At the r2SCAN meta-GGA level, CsCl-type RuSi (Pm-3m) (remark: doubtful) shows a density of states within about 0.2 eV of the Fermi level of 0.104 states/eV per atom.